Computed values

| compound | space group | case | functional | result |
|---|---|---|---|---|
| titanium(III) oxyfluoride (TiOF) | Pmn21, orthorhombic | element: Ti | PBEsol+U+V (U and V by linear response) | largest moment of an atom by PBEsol+U+V 0.68 μB |
| Pt2CrO6 | Pmn21 | - | r²SCAN+U | formation energy -1.14 eV per atom |
| B6 Co12 Sr1 | R-3m, rhombohedral | double counting: fixed, kelvin: 600 | PBEsol+DMFT at 600 K with a fixed double counting, paramagnetic | paramagnet's gap by DMFT 0.0 eV; mass enhancement by DMFT 1.7; electronic heat capacity coefficient γ by DMFT, per formula unit 120.8 mJ/(mol K²); paramagnet's largest lasting local moment along one axis by DMFT 0.4 μB; largest instantaneous local moment along one axis by DMFT 1.50 μB |
| Cs1 F4 Ti1 | P4/nmm, tetragonal | - | r²SCAN+U | formation energy -3.56 eV per atom |
| B1 Be2 C1 | R-3m, rhombohedral | - | r²SCAN+rVV10 | density 2.54 g/cm³; cohesive energy 5.48 eV/atom; states at Fermi level 0.022 per eV per atom |
| Co2 Li3 O5 | C2, monoclinic | - | r²SCAN+U | magnetic moment 0.00 μB per atom |
| Na1 Pd1 Sn1 | I-42m, tetragonal | - | r²SCAN | calculated band gap 0.00 eV |
| antiperovskite Co3InN | - | - | GGA-PBE | volume 11.4 Å³ per atom |